First-principles data

1. Ba2ZnIn [Fm-3m, no. 225]: r2SCAN density of states within about 0.2 eV of the Fermi level 0.793 states/eV per atom, mean Fermi velocity 4.620 10⁵ m/s
2. YPd6Sb [P4/mmm]: r2SCAN density of states within about 0.2 eV of the Fermi level 0.427 states/eV per atom
3. ScAu4In [Cmmm, no. 65], same cell size and shape as YAu4In: r2SCAN density of states within about 0.2 eV of the Fermi level 0.348 states/eV per atom, Drude plasma energy (mean over directions) 4.880 eV, resistivity times mean free path, ρλ (mean over directions) 15.58 10⁻¹⁶ Ω m²
4. WTiN [C2/m, no. 12]: LDA density of states within about 0.2 eV of the Fermi level 0.643 states/eV per atom
5. Ni5AuSn2 [Amm2, no. 38]: HISS density of states within about 0.2 eV of the Fermi level 0.380 states/eV per atom
6. In2Ga2NSb3 [P3m1, no. 156], +3.6% [11-20]/[0001] shear strain: MVS density of states within about 0.2 eV of the Fermi level 0.107 states/eV per atom
7. LaPt3Zn2 [P6/mmm, no. 191]: r2SCAN density of states within about 0.2 eV of the Fermi level 0.358 states/eV per atom, Drude plasma energy (mean over directions) 4.956 eV, Drude plasma energy (in the basal plane) 3.705 eV, Drude plasma energy (along c) 6.800 eV, resistivity times mean free path, ρλ (mean over directions) 14.35 10⁻¹⁶ Ω m², resistivity times mean free path, ρλ (in the basal plane) 21.03 10⁻¹⁶ Ω m²
8. Sc3RuAl3Sn2 [P-62m, no. 189]: PBEsol density of states within about 0.2 eV of the Fermi level 0.339 states/eV per atom, shear modulus (Hill average) 57.48 GPa, Young's modulus (Hill average) 143.0 GPa, elastic constant C11 151.9 GPa, elastic constant C12 53.74 GPa, elastic constant C13 66.95 GPa
9. ordered Ge0.5Si2.5C [Amm2, no. 38]: TPSS density of states within about 0.2 eV of the Fermi level 0.121 states/eV per atom
10. α-Zr [P63/mmc], +3% shear strain between [11-20] and [0001]: PBEsol density of states within about 0.2 eV of the Fermi level 1.104 states/eV per atom, mean Fermi velocity 2.954 10⁵ m/s, Drude plasma energy (mean over directions) 4.124 eV, resistivity times mean free path, ρλ (mean over directions) 12.65 10⁻¹⁶ Ω m², energy relative to the unstrained cell 1.133 meV/atom, shear stress 0.607 GPa
11. NaHgSb [P4/nmm, no. 129]: r²SCAN+rVV10 density of states within about 0.2 eV of the Fermi level 0.232 states/eV per atom
12. BaZn3Si [R3m], on the lattice of BaAu3Si: r²SCAN+SOC (remark: doubtful) density of states within about 0.2 eV of the Fermi level 0.533 states/eV per atom
13. V2TaSn [Cmcm, no. 63], biaxially strained by -0.75% in the (001) plane: revTPSS density of states within about 0.2 eV of the Fermi level 0.850 states/eV per atom
14. IrIn2 [I4/mcm]: vdW-DF-cx (remark: doubtful) density of states within about 0.2 eV of the Fermi level 0.530 states/eV per atom
15. WRu3 [P63/mmc, no. 194]: WC density of states within about 0.2 eV of the Fermi level 1.049 states/eV per atom
16. TaRuNiZn [F-43m]: HSE06 density of states within about 0.2 eV of the Fermi level 0.586 states/eV per atom, mean Fermi velocity 4.395 10⁵ m/s, elastic constant C11 166.4 GPa, elastic constant C12 251.2 GPa, elastic constant C44 104.3 GPa
17. CaScZn4 [Pmmm, no. 47]: HSE06 density of states within about 0.2 eV of the Fermi level 0.432 states/eV per atom, shear modulus (Hill average) 36.90 GPa, Young's modulus (Hill average) 90.92 GPa, Poisson's ratio (Hill average) 0.232, longitudinal speed of sound in a polycrystal 4.630 km/s, transverse speed of sound in a polycrystal 2.734 km/s
18. B2 LaAg: optB88-vdW density of states within about 0.2 eV of the Fermi level 1.073 states/eV per atom, mean Fermi velocity 4.521 10⁵ m/s
19. Ba4LiZn [P4/mmm, no. 123]: HSE06 density of states within about 0.2 eV of the Fermi level 1.065 states/eV per atom, shear modulus (Hill average) 7.31 GPa, Young's modulus (Hill average) 17.96 GPa, elastic constant C11 24.34 GPa, elastic constant C12 4.34 GPa, elastic constant C13 5.74 GPa
20. TaZr2SiC4 [P3m1, no. 156], under 4.5 GPa pressure: r2SCAN density of states within about 0.2 eV of the Fermi level 0.433 states/eV per atom
21. PtAuAl2 [Fm-3m, no. 225], same cell size and shape as PtPdAl2: HSE06 density of states within about 0.2 eV of the Fermi level 0.171 states/eV per atom, mean Fermi velocity 15.22 10⁵ m/s
22. PtAl3 [P63/mmc, no. 194]: MS-B86bl density of states within about 0.2 eV of the Fermi level 0.439 states/eV per atom
23. B19 MoIr [Pmma], -1% biaxial strain in the (001) plane: LDA density of states within about 0.2 eV of the Fermi level 0.677 states/eV per atom, mean Fermi velocity 5.690 10⁵ m/s
24. SrZnSn3 [I4mm, no. 107]: SOGGA11 density of states within about 0.2 eV of the Fermi level 0.378 states/eV per atom